DFT results

MS1 run on Ir₃PtGe₄ (space group #123) finished: theoretical energy band gap = 0.00 eV